Computed values

Q: What does optB88-vdW//rev-vdW-DF2 give for Co(tmeda)Cl2 adsorbed on Co/Si-terminated CoSi(100) precovered with 5.1 CH3 per nm² (1.56 nm² cell, tmeda: tetramethylethylenediamine) (remark: the same calculation in rev-vdW-DF2 missed its lab check on clean surfaces)?
A: The adsorption energy ΔE$_{ads}$ (exothermic negative) is -2.17 eV and the adsorption energy relative to that on the clean surface (positive = destabilized) is 1.48 eV.

Task: estimate the r2SCAN with HSE06 band edges result for the Re$_{\mathrm{Si}}$ defect in Si$_{2}$CN$_{4}$ (silicon carbodiimide nitride) (Aea2, orthorhombic) (remark: spin-orbit coupling matters here, and is left out; less sure for a partly filled d or f shell; the host's gap may be too narrow).
Answer: (1+/2+) level relative to the valence band maximum 0.95 eV, (1+/2+) level's depth below the conduction band minimum 4.82 eV, (0/1+) level relative to the valence band maximum 2.44 eV, (0/1+) level's depth below the conduction band minimum 3.33 eV, (1−/0) level relative to the valence band maximum 3.96 eV and (1−/0) level's depth below the conduction band minimum 1.81 eV

Q: What does r2SCAN+rVV10 give for the reaction Si2Cl6 → SiCl3* + SiCl3* (dissociative adsorption; SiCl3 = trichlorosilyl) on bare Cu2O(111) (1.24 nm² cell) (remark: other bonds change too)?
A: The ZPVE correction to the reaction energy from separated reactants to the product is 0.01 eV.

Q: What does r2SCAN+rVV10 give for the etch step (*N)SiF3 + HF(g) + NH3(g) → *NH + NH3(g) + SiF4(g) (HF breaking the last Si-N back bond, with NH3 as the proton's relay; once the site has reacted with 2 HF; the site also has a dative bond to *NH2) on (10$\bar{1}$0) surface of β-Si$_{3}$N$_{4}$ terminated by NH$_{2}$ (4.5 nm⁻²) and NH (4.5 nm⁻²) (1.32 nm² cell)?
A: The post-reaction outward dipole of the simulation cell minus that of the pre-reaction surface (any gas-phase product excluded) is 0.22 e Å.

Task: estimate the r2SCAN ΔSCF on r2SCAN+rVV10 geometries result for a C atom (bonded to 3 H and C; C-C 1.51 Å; one of 3 alike) of intact adsorbed Hf(OEt)4 on bare Mo(110) (coverage 0.65 per nm²) (remark: not checked against measurements; a charge-transfer final state, so the main line may lie higher).
Answer: core-level C 1s binding-energy shift (relative to C bonded to 3 H and C in gaseous Hf(OEt)4, after adding the adsorbate-free surface's work function) -0.36 eV and final-state (screening) part of the C 1s shift (relative to C bonded to 3 H and C in gaseous Hf(OEt)4, after adding the adsorbate-free surface's work function) -1.60 eV

Q: What does harmonic transition-state theory on r2SCAN+rVV10//rev-vdW-DF2 give for the elementary step SiI$_{2}$N(C(CH$_{3}$)(NCH$_{3}$))(CH$_{3}$)* → I* + SiIN(C(CH$_{3}$)(NCH$_{3}$))(CH$_{3}$)* on Ni/Si-terminated NiSi(010), axis setting b < a < c (remark: the same calculation in rev-vdW-DF2 missed its lab check on barriers)?
A: The log₁₀ of the forward rate constant k$_{f}$ (s⁻¹) at 200 °C is 11.9, the log₁₀ of the forward rate constant k$_{f}$ (s⁻¹) at 300 °C is 12.0, the log₁₀ of the forward rate constant k$_{f}$ (s⁻¹) at 400 °C is 12.0 and the log10 of the reverse rate coefficient in s⁻¹ per surface site at 300 °C, for unit coverages of the reacting species is 5.8.

Task: estimate the r2SCAN+rVV10 result for polar orthorhombic (Pca21) Hf$_{0.75}$Zr$_{0.25}$O$_{2}$ with Al on 6.25% of the cation sites and compensating vacancies on 1.56% of the O sites (stress-free, one quasi-random Hf23Zr7Al2O63 cell, single domain, axis 1 the long one and 3 along the polarization as counted from fluorite) (remark: not checked against measurements).
Answer: stiffness coefficient C11 332 GPa, stiffness coefficient C22 394 GPa, stiffness coefficient C33 401 GPa, stiffness coefficient C23 133 GPa, stiffness coefficient C13 98 GPa and stiffness coefficient C12 130 GPa

Task: estimate the HSE06 (partly with r2SCAN force constants) + T-matrix and Boltzmann transport result for the B$_{\mathrm{i}}$ defect in Ge (germanium) (charge -1, no free-carrier scattering, 1e20 defects/cm³, 300 K, relaxation-time approximation) (remark: the same calculation in r2SCAN missed its lab check on dopants that give free carriers; rough, as its electronic state depends on the k-points).
Answer: phonon frequency at 50% thermal conductivity accumulation 0.86 THz and phonon MFP Λ at κ$_{cum}$/κ$_{L}$ = 50% 980 nm